DFT results

crystal & space group & case & method & result \\
\hline
monoclinic Ni₃ZnB₂ (001) & C2/m & Zn-terminated, with Ni beneath & r²SCAN & outer atoms move out from slab middle (Zn) -0.14 Å \\
tetragonal CaFe$_{4}$Al$_{8}$ intermetallic & I4/mmm, No. 139 & (110) facet, outermost layer half a plane of CaFe$_{2}$, subsurface 2 Al & r²SCAN & outer atoms move out from slab middle (Ca) 0.13 Å; outer atoms move out from slab middle (Fe) -0.17 Å \\
monoclinic Ca$_{4}$InGe$_{4}$ (calcium indium germanide) & C2/c, No. 15 & (30$\bar{1}$) facet, outermost layer Ca, subsurface Ge & r²SCAN & outer atoms move out from slab middle (Ca) -0.11 Å \\
monoclinic Ba$_{8}$IrO$_{2}$ (barium iridium oxide) & C2/m, No. 12 & (110) facet, outermost layer Ba, subsurface Ba and O & r2SCAN+rVV10 & outer atoms move out from slab middle (Ba) -0.03 Å \\